First-principles data

## Hf7O16Sr2 in R-3, neutral O vacancy, O-rich
r²SCAN results
defect formation enthalpy ΔHf: 6.43 eV

## CoNbSn in F-43m, (110) facet
r²SCAN results
r2SCAN energy change on adsorption of NH3 without dissociation: -1.37 eV

## C25Hf5NZr20 in I4, no spin
r²SCAN results
V/N: 12.9 Å^3/atom

## Cl2O2Pb2Zn in C2/m
r2SCAN+rVV10 results
magnetic moment: 0.00 Bohr magnetons per atom

## Cu2Si in Fm-3m, elements: metals
r²SCAN results
E_form of the lowest-energy stoichiometric antisite pair: 0.96 eV

## CO2Ti6 in P-31m, (11-21) facet
r²SCAN results
surface formation energy: 1.93 J m-2

## Ga2Se3 in P61
HSE results
computed energy band gap: 1.94 eV
expt.: Ga2Se3 (phase not stated): band gap = 1.98 eV

## CeLaNiPt in Amm2
r²SCAN results
V/N: 23.5 Å^3/atom

## Lu16HfZr15O56 in Cm
r²SCAN results
magnetic moment: 0.00 Bohr magnetons per atom

## AgCuGeHgS4 in I-4
r2SCAN+rVV10 results
mass per unit volume: 5.64 g cm⁻³
energy above the convex hull of competing phases: 6 meV per atom
energy of cohesion: 3.38 eV atom⁻¹

## TlMgAsO4·6H2O in Pmn21
r2SCAN+rVV10 results
magnetic moment: 0.00 Bohr magnetons per atom

## OsGa3 in P42/mnm
r²SCAN results
E_form of the lowest-energy stoichiometric antisite pair: 4.39 eV

## Al3BaN20OSi9Sm5 in P1, Li in an interstitial position
the study of a defect in HSE06 (with r2SCAN's lattice and size correction) results
remark: 4f levels left out
depth of the defect donor level from the conduction band edge (HSE06 hybrid functional): 0.81 eV
defect acceptor ionization energy EA − EV calculated with HSE06: 3.23 eV
HSE06 depth of the defect's deepest level from the nearer band edge: 0.81 eV

## Sr4Mg3Al5 in P63/mmc
r2SCAN+rVV10 results
elongation of the Wulff shape: 1
flatness of the crystal's equilibrium form: 1.04
largest {hkl} Wulff area fraction: 39 %
Wulff-shape surface energy Σγ_hkl A_hkl/ΣA_hkl: 0.84 J m-2
5 nm particle formation energy: -0.053 eV atom⁻¹
Wadell sphericity of the Wulff polyhedron: 0.97

## As8In7PdS32 in C2
r2SCAN+rVV10 results
B0: 23 GPa

## Ba2GeS2Te2 in P21/m
the study of doping limits (r2SCAN+rVV10, against HSE06's band edges) results
n-type doping limit below the CBM: -0.134 eV
EF − EV at the p-type doping limit: -0.32 eV